First-principles data

| Compound | Symmetry | Case | Theory | Remark | Result |
|---|---|---|---|---|---|
| TiNbSi2 (010) surface | Cmmm | 6.7 Å film | DFT-PBEsol | - | density of states within about 0.2 eV of the Fermi level 0.819 states/eV per atom |
| NbWS3Se | P3m1 | neutral H in an interstitial position (H(i)), 24-atom cell | DFT-r2SCAN | - | density of states within about 0.4 eV of the Fermi level 0.264 states/eV per atom |
| ordered PbZr0.5Ti0.5O3 | P4mm | Bi-for-Ti substitution (Bi(Ti)), 1 in 4 | DFT-PBEsol | doubtful: it includes the strain energy of another functional's geometry | substitution energy 7.62 eV |
| TiGeO4 (001) surface | I41/a | 5.1 Å film | DFT-PBEsol | - | ionization energy 7.49 eV |
| ordered Sn0.5Si3.5GeC3 | Pm | - | DFT-PBEsol | - | formation energy 0.18 eV/atom |
| SrHfSb2Te2 | Pmm2 | P-for-Te substitution (P(Te)) (13-fold site), under -0.75% of biaxial strain in the (100) plane (on the ordered crystal's own axes), 1 in 8 | DFT-PBEsol | - | lattice constant a 4.193 Å; lattice constant b 4.275 Å; lattice constant c 9.208 Å; mean distance from the doped site to its 13 nearest neighbours 3.362 Å; change in volume per atom 0.769 % |
| Cr | Im-3m | (110) surface, 4.0 Å film | DFT-PBEsol | doubtful | density of states within about 0.2 eV of the Fermi level 1.271 states/eV per atom |
| orthorhombic platinum silicide (100) surface | - | 8.4 Å film | MACE-MPA-0 (machine-learned potential) | - | surface energy 1.48 J/m2 |